| compound | symmetry | functional | result | expt. |
|---|---|---|---|---|
| NaCuNiF6 | P-31c | r2SCAN+U | volume 12.3 Å³/atom | - |
| K5AuF8 | I-4 | DFT-r2SCAN | energy above hull 51 meV/atom; cohesive energy 3.52 eV/atom; density 3.69 g/cm³; formation energy with spin-orbit coupling -2.473 eV/atom | - |
| RaMg2Sb2 | P-3m1 | r2SCAN+rVV10 | computed band gap 1.21 eV | - |
| ZrCoRhAl | F-43m | DFT-r2SCAN | log moment slope with log volume 1.26; hydrostatic bulk modulus 172 GPa | - |
| K2Co2PtO6 | C2/m | r2SCAN+SOC | valence spin splitting 0.00 meV; valence spin splitting coefficient α 0.00 eV Å; conduction spin splitting 0.00 meV; conduction spin splitting coefficient α 0.00 eV Å | - |
| CsKNaSb | P-3m1 | r2SCAN+SOC | valence spin splitting 0.00 meV; valence spin splitting coefficient α 0.00 eV Å; conduction spin splitting 0.00 meV; conduction spin splitting coefficient α 0.00 eV Å | - |
| C10H16Cl4Se | C2/c | DFT-HSE06 | computed least direct gap 4.73 eV; computed band gap with spin-orbit coupling 4.70 eV | - |
| Ta2Ni2Ru | P4/mbm | DFT-r2SCAN | formation energy -0.28 eV/atom | - |
| TbCr2Si2 | I4/mmm | DFT-r2SCAN | electrons per atom (filled shells, Tb 5d) 2.3; band centre from the Fermi level (filled shells, Tb 5d) -2.43 eV; electrons per atom (filled shells, Cr 3d) 5.0; band centre from the Fermi level (filled shells, Cr 3d) -1.97 eV; electrons per atom (filled shells, Si 3p) 3.1; band centre from the Fermi level (filled shells, Si 3p) -3.00 eV | - |
| PdPtCuGe | F-43m | DFT-r2SCAN | states at the Fermi level per eV per atom of its element (Pd 4d) 0.34; states at the Fermi level per eV per atom of its element (Pt 5d) 0.40; states at the Fermi level per eV per atom of its element (Cu 3d) 0.14; states at the Fermi level per eV per atom of its element (Ge 4s) 0.16; states at the Fermi level per eV per atom of its element (Ge 4p) 0.45 | - |
| KAtBr4 | I4/mcm | r2SCAN+rVV10 | electron mass (in the ab plane) 1.1 m_e; electron mass (along c) 0.35 m_e | - |
| NaCeCl4 | P-1 | r2SCAN+U | electron density of states mass 19 m_e; effective density of conduction states at 300 K 2.2e+21 per cm³; distance to the next conduction band of its spin 0.03 eV; distance to the conduction bottom of the other spin 0.86 eV; hole density of states mass 23 m_e; effective density of valence states at 300 K 2.7e+21 per cm³ | - |
| Pd4CuAl5 | P4/mmm | DFT-r2SCAN | interband ε2 (0.5 eV) 88; interband ε2 (0.75 eV) 31; interband ε2 (1 eV) 14; interband ε2 (1.25 eV) 9.0; interband ε2 (1.5 eV) 5.8; interband ε2 (2 eV) 5.0 | - |
| MnRhPd14 | Amm2 | DFT-r2SCAN | plasma frequency 4.78 eV; rms Fermi velocity 3.55 ×10⁵ m/s; resistivity times mean free path 10.1 ×10⁻¹⁶ Ω m²; lowest plasma frequency 4.16 eV; highest plasma frequency 5.06 eV; resistivity times mean free path along best axis 8.80 ×10⁻¹⁶ Ω m² | - |
| Cs3Sr2F7 | I4/mmm | DFT-HSE06 | computed band gap 7.88 eV | - |
| Zr4AgN2 | Cmcm | DFT-r2SCAN | formation energy -1.16 eV/atom | - |
| C13H12N4O2 | P21/m | r2SCAN+rVV10 | electron density of states mass 1.8 m_e; effective density of conduction states at 300 K 6.2e+19 per cm³; distance to the next conduction band 0.58 eV; hole mass 4.4 m_e; hole density of states mass 3.8 m_e; effective density of valence states at 300 K 1.9e+20 per cm³ | - |
| La2Ir4ZnSi3 | P-4m2 | DFT-r2SCAN | reflectance (450 nm) 45 %; reflectance (550 nm) 52 %; reflectance (633 nm) 53 %; reflectance (650 nm) 53 % | - |
| SrLaCuTe2S | Cmcm | r2SCAN+SOC | r2SCAN gap with the coupling 0.84 eV | - |
| ScCo2RhB | P4/mmm | DFT-r2SCAN | quadrupole coupling size (B) 0.088 MHz; highest NQR line (B) 0.044 MHz | - |
| ScZr3Zn8 | P3m1 | DFT-r2SCAN | states at the Fermi level per eV per atom of its element (Sc 3d) 1.10; states at the Fermi level per eV per atom of its element (Zr 4d) 1.08; states at the Fermi level per eV per atom of its element (Zn 3d) 0.014 | - |
| Ba2Ga2Al | C2/m | DFT-r2SCAN | elastic constant (C44) 28.7 GPa; elastic constant (C55) 12.7 GPa; elastic constant (C66) 19.1 GPa; elastic constant (C15) 6.1 GPa; elastic constant (C25) -1.6 GPa; elastic constant (C35) 6.3 GPa | - |
| La4SnSbN | Cmcm | r2SCAN+rVV10 | computed band gap with spin-orbit coupling 0.00 eV | - |
| Ti2ReHg | P4/mmm | DFT-r2SCAN | absorption of a small sphere in water (400 to 700 nm) 8.5 μm²/μm³; absorption of a small sphere in water (700 to 1350 nm) 4.2 μm²/μm³ | - |
| Zr2Ti3Ir | P6_3/mmc | DFT-r2SCAN | resistivity times mean free path along worst axis 19.3 ×10⁻¹⁶ Ω m² | - |
| La3Ru4Ge4 | I-43m | DFT-r2SCAN | mean Bader charge (La) 1.45 e; mean Bader charge (Ru) -0.67 e; mean Bader charge (Ge) -0.42 e | - |
| α-Li2ZnGeS4 | - | DFT-HSE06 | computed band gap 3.90 eV | Li2ZnGeS4 (β, monoclinic, Pc): band gap = 3.49 eV |
| InPuF6 | Fm-3m | r2SCAN+U | computed band gap 2.11 eV | - |
| BaPtS6 | P-1 | r2SCAN+rVV10 shifted to the HSE06 gap | refractive index at long wavelengths 2.34; electronic permittivity 5.45; refractive index at 589 nm 2.57; birefringence at long wavelengths 0.433; birefringence at 589 nm 0.606; onset of direct absorption at 1 per μm 2.42 eV | - |
| Sr2BiMnS5 | Cmc2_1 | DFT-r2SCAN | mean electron effective mass 2.10 m_e | - |
| Sr2IrSnN | P4/mmm | DFT-r2SCAN | resistivity times mean free path along worst axis 16.3 ×10⁻¹⁶ Ω m² | - |
| Ti3Ir2Sn3 | P-62m | DFT-r2SCAN | electrons per atom (filled shells, Sn 5p) 2.9; band centre from the Fermi level (filled shells, Sn 5p) -3.78 eV | - |